Computed values

When AuCuSn2 [P-3m1] is calculated with PET-OMAD-S (machine-learned potential), the cell volume per atom is 20.3 Å^3/atom. When a Mg3IrCu(0 1 0) slab [Cmcm] (t_film = 16.4 Å) is calculated with r2SCAN, the E_surf is 0.58 J m-2.